DFT results

1. CuAl2 in P-3m1, trigonal, substitutional Ag on the Cu site (AgCu), 1 in 9: PW91 (remark: doubtful) electronic density of states near the Fermi level (within about 0.4 eV) 0.251 states/eV per atom
2. Ga4SbP3 in P-43m: PET-OMat-S (machine-learned potential) atomic volume 23.0 Å³ per atom
3. Pt2CuAl6 in P-3m1, trigonal: PET-MAD-S 1.6 (machine-learned potential) atomic volume 16.8 Å³ per atom
4. TiS2 in P-3m1, sheet, 2 layers: PBE+D3(BJ) E_vac − E_F 5.81 eV
5. W2MoGeSi5 in Cm, monoclinic, neutral Ge-on-Si antisite defect (GeSi) (next to 1 Mo, 5 Si and 4 W), 27-atom cell: DFT (PBEsol) electronic density of states near the Fermi level (within about 0.4 eV) 0.148 states/eV per atom
6. In4AlAs5 in Cm: DFT (PBE) lattice parameter a 7.444 Å, lattice parameter b 4.330 Å, c-axis length 17.79 Å, volumetric mass density 5.032 g/cm³, mean NN distance 2.616 Å, mean nearest-neighbour (NN) distance of indium for a coordination number of 4 2.664 Å
7. TaWAl10 in P312, neutral Al vacancy (site 1 of 5), 36-atom cell: r2SCAN meta-GGA (remark: doubtful) electronic density of states near the Fermi level (within about 0.4 eV) 0.352 states/eV per atom
8. TaRuNiAl in P4mm, (110) surface, 4.3 Å film: DFT (PBE) calculated bandgap 0.00 eV
9. CaMg2AsN in C2/m, monoclinic: DFT (PBE) bulk elastic modulus 47 GPa
10. ordered GeS0.5Se0.5 in P21/m, monoclinic: rev-vdW-DF2 lattice parameter a 4.356 Å, lattice parameter b 3.789 Å, c-axis length 10.75 Å, conventional unit cell angle β 90.63 deg
11. LaNi2Ge2 (100) surface in I4/mmm, tetragonal, 8.3 Å film: PET-OMat-S (machine-learned potential) specific surface energy 1.14 J m⁻²
12. Mg4ZnO5 in C2/m, (100) surface, 17.2 Å film: DFT-LDA IP 4.60 eV